Computed values

r²SCAN run on θ-CuAl₂ with Al substituted on Cu sites at the (112)[1-10] symmetric tilt grain boundary, substituting on the most open Cu site, one antisite atom per 0.83 nm² (remark: not checked against measurements) finished: energy change on moving the solute from a substitutional site in bulk CuAl₂ to the segregation site = -0.16 eV